With r²SCAN, we obtain for Mo segregated at the Σ5 (310)[001] symmetric tilt grain boundary in fcc Ir (replacing Ir at the most compressed boundary site, coverage of one solute atom per 0.94 nm²) (remark: this method missed its lab check) a solute binding energy relative to a substitutional site in bulk Ir, negative if bound of -0.28 eV.